{"formula": "magnesium pyrosulfate", "sg": "#44", "xc": "HSE", "computed least direct gap [eV]": 7.51, "density [g/cm³]": 2.04}
{"formula": "KO2", "sg": "Immm", "measured": "KO2 (tetragonal, I4/mmm): density = 2.16 g/cm³", "xc": "HSE", "computed least direct gap [eV]": 2.64, "density [g/cm³]": 2.21}
{"formula": "wurtzite manganese monosulfide", "xc": "r2SCAN+rVV10", "computed least direct gap [eV]": 2.46}
{"formula": "half-Heusler HfIrSb", "sg": "F-43m", "xc": "HSE", "computed least direct gap [eV]": 1.66}
{"formula": "AsO3Tl3", "sg": "#173", "xc": "HSE", "computed least direct gap [eV]": 2.73, "density [g/cm³]": 6.74}
{"formula": "Rb2Sn2IF5", "sg": "Cm", "xc": "HSE", "computed least direct gap [eV]": 4.46, "density [g/cm³]": 3.70, "energy above competing phases [meV/atom]": 19}
{"formula": "BaGa2Se6Sn", "sg": "#1", "measured": "BaGa2Se6Sn (trigonal, R3): band gap = 1.95 eV", "xc": "HSE", "computed least direct gap [eV]": 2.52}
{"formula": "MgPoSiTe4", "sg": "#82", "xc": "HSE", "computed least direct gap [eV]": 1.87}
{"formula": "C2KLaO6", "sg": "#122", "xc": "HSE", "computed least direct gap [eV]": 6.64}
{"formula": "K2NbClF6", "sg": "Fmm2", "xc": "HSE", "computed least direct gap [eV]": 5.00}
{"formula": "AgCrF6Pd", "sg": "#8", "xc": "r2SCAN+U", "computed least direct gap [eV]": 1.96}
{"formula": "AcO4Ta", "sg": "#15", "xc": "r²SCAN", "computed least direct gap [eV]": 5.03}
{"formula": "MgP2Zn2", "sg": "#137", "xc": "HSE", "computed least direct gap [eV]": 1.76}
{"formula": "BaIn2S6Si", "sg": "#9", "xc": "HSE", "computed least direct gap [eV]": 3.58}
{"formula": "aluminum thiophosphate", "sg": "#112", "xc": "HSE", "computed least direct gap [eV]": 4.13}
{"formula": "CaBe(CO3)2", "sg": "C2", "xc": "HSE", "computed least direct gap [eV]": 7.36}
{"formula": "AlF7LuRb", "sg": "#63", "xc": "HSE", "computed least direct gap [eV]": 8.75}
{"formula": "Ca2HfO6Ti", "sg": "#146", "xc": "r2SCANh", "computed least direct gap [eV]": 5.34, "density [g/cm³]": 5.26, "energy above competing phases [meV/atom]": 49}
{"formula": "Hf3S3Se2Te", "sg": "#36", "xc": "HSE", "computed least direct gap [eV]": 1.94}
{"formula": "BeCaH4", "sg": "#88", "xc": "PBE0", "computed least direct gap [eV]": 5.38, "density [g/cm³]": 1.57}
{"formula": "Cs2LiAsO4", "sg": "I-4", "xc": "HSE", "computed least direct gap [eV]": 5.97}
{"formula": "boric oxide", "sg": "#63", "xc": "HSE", "computed least direct gap [eV]": 7.62}
{"formula": "CsFeO4Si", "sg": "#159", "xc": "r2SCAN+U", "computed least direct gap [eV]": 3.37}
{"formula": "NaYS2", "sg": "R-3m", "xc": "HSEsol", "computed least direct gap [eV]": 4.06, "density [g/cm³]": 3.31, "energy above competing phases [meV/atom]": -139}